[optB88-vdW//rev-vdW-DF2] CH₃CH₂I on Mo(110) with 8.9 preadsorbed Cl atoms per nm², 1.12 nm² cell (remark: the same calculation in rev-vdW-DF2 missed its lab check on clean surfaces): energy of adsorption (negative = exothermic) = -0.43 eV
[r²SCAN+rVV10//rev-vdW-DF2] Al(CH3CH(CH2)CH3)3 adsorbed on Al-terminated θ-CuAl2(001) precovered with 5.5 I per nm², 1.83 nm² cell (remark: the same calculation in rev-vdW-DF2 missed its lab check on clean surfaces; it may split as it lands; the search may have missed a lower arrangement of the layer): energy of adsorption (negative = exothermic) = -0.89 eV
[rev-vdW-DF2] Si₂Cl₆ adsorbed on a NiSi(111) surface terminated by nickel and silicon and already carrying 1.9 cyclopentadienyl ligands per square nanometer, 1.54 nm² cell (remark: this method missed its lab check on clean surfaces): energy of adsorption (negative = exothermic) = -0.67 eV
[rev-vdW-DF2//r²SCAN+rVV10] GaEt3 adsorbed on aminated monoclinic HfO2(001), with 3.8 bridging NH2 and 3.8 bridging OH per nm², coverage 0.95 per nm², intact (remark: not checked against measurements; the surface is metastable, as it has a lower form): adsorption energy, defined as E(adsorbate/surface) − E(surface) − E(free adsorbate) = -0.93 eV
[HSE06-D3//r²SCAN+rVV10] NF₃ on the chlorinated rutile TiO₂(110) surface carrying 2.6 terminal and 2.6 bridging Cl atoms per nm², coverage 0.87 per nm², intact (remark: not checked against measurements; depends on the slab's thickness): adsorption energy, defined as E(adsorbate/surface) − E(surface) − E(free adsorbate) = -0.30 eV
[r²SCAN+rVV10//rev-vdW-DF2] AlH₃ on Al/Ru-terminated RuAl(110) (remark: the same calculation in rev-vdW-DF2 missed its lab check; the slab's lower magnetic state isn't used): energy of adsorption (negative = exothermic) = -4.38 eV, ΔE_form with Al(s) and H₂(g) as reference states = -2.83 eV
[RPBE//rev-vdW-DF2] RuCl₄ on Ru(0001) with 11.8 preadsorbed Si atoms per nm², 1.02 nm² cell (remark: the same calculation in rev-vdW-DF2 missed its lab check on clean surfaces; it may split as it lands; the layer has a lower arrangement that the search missed): energy of adsorption (negative = exothermic) = -3.71 eV, ΔΔE_ads vs. clean surface (positive = weaker binding) = 0.19 eV
[RPBE//rev-vdW-DF2] Rh(C2H4)2(acac) adsorbed on Rh(211) precovered with 11.2 H per nm², 1.78 nm² cell, acac: acetylacetonate (remark: the same calculation in rev-vdW-DF2 missed its lab check on clean surfaces): energy of adsorption (negative = exothermic) = 0.70 eV, ΔΔE_ads vs. clean surface (positive = weaker binding) = 0.74 eV
[HSE06-D3//r²SCAN+rVV10] CF₃ on Si(111) terminated by one H atom per surface Si atom, coverage 0.87 per nm², intact (remark: not checked against measurements; at best metastable, as a reacted form is lower in r2SCAN+rVV10; a bond of the surface opens): adsorption energy, defined as E(adsorbate/surface) − E(surface) − E(free adsorbate) = -0.26 eV
[ωB97M-V//r²SCAN+rVV10] ZnEt2 adsorbed on amorphous Ta2O5 with 4.7 OH per nm², coverage 0.79 per nm², intact (remark: not checked against measurements; one small patch, and a learned potential made the glass; the surface is metastable, as it has a lower form): adsorption energy, defined as E(adsorbate/surface) − E(surface) − E(free adsorbate) = -1.00 eV
[r²SCAN+rVV10//rev-vdW-DF2] Mo(PF₃)₆ adsorbed on the (110) facet of Mo₅Si₃ with Si as the terminating layer (remark: the same calculation in rev-vdW-DF2 missed its lab check): energy of adsorption (negative = exothermic) = -0.59 eV, energy of formation from Mo(s), HF(g), PH₃(g) and H₂(g) = -13.34 eV
[HSE06-D3//r²SCAN+rVV10] H₂ on an isolated monolayer of WS₂, coverage 0.72 per nm², intact (remark: not checked against measurements): adsorption energy, defined as E(adsorbate/surface) − E(surface) − E(free adsorbate) = -0.07 eV
[optB88-vdW//rev-vdW-DF2] Sc(Me-amd)Cp2 adsorbed on Sc/Si-terminated ScSi(010) (axes c < a < b), Me-amd: N,N'-dimethylacetamidinate (remark: the same calculation in rev-vdW-DF2 missed its lab check; an adsorbate's ring lies on the surface, and has nearly left its metal; some starts fell apart, so it may be short-lived): energy of adsorption (negative = exothermic) = -2.80 eV, energy of formation from Sc(s), CH₄(g), NH₃(g) and H₂(g) = 9.35 eV
[rev-vdW-DF2] HCOOH adsorbed on Ir(211) precovered with hexafluoroacetylacetonate at 1.6 per nm², 1.82 nm² cell, hfac: hexafluoroacetylacetonate (remark: this method missed its lab check on clean surfaces): energy of adsorption (negative = exothermic) = -1.45 eV
[r²SCAN+rVV10] ZnEt2 adsorbed on Ge(110), with one H on each top Ge atom, coverage 0.74 per nm², intact (remark: not checked against measurements): adsorption energy, defined as E(adsorbate/surface) − E(surface) − E(free adsorbate) = -0.46 eV
[vdW-DF2] MoCl₅ adsorbate on the clean (0001) surface of titanium, coverage 0.84 per nm², intact (remark: the same calculation in r2SCAN+rVV10 missed its lab check; at best metastable, as a reacted form is lower in r2SCAN+rVV10): adsorption energy, defined as E(adsorbate/surface) − E(surface) − E(free adsorbate) = -7.42 eV